DFT results

[r²SCAN] amorphous InGaZnO4, In atom (neighbours O at 2.15, 2.17, 2.27 and 2.37 Å; nearest metal Zn at 2.95 Å; 2.23 Å from the defect) with the most spin in its sphere at an O vacancy holding one H (charge 0; as H on metal; the missing O was bonded to 2 In, 1 Ga and 1 Zn; nearest metals Ga at 2.1 Å, In at 2.2 Å, Zn at 2.3 Å, In at 2.3 Å and Zn at 3.3 Å) (remark: a learned potential made the glass; the structure isn't a minimum in HSE06; it may ionize in a larger cell; this form is never the stable one in HSE06): net s spin on the atom (in its PAW sphere) = 0.203 electrons, net p spin on the atom (in its PAW sphere) = 0.076 electrons, net d spin on the atom (in its PAW sphere) = -0.001 electrons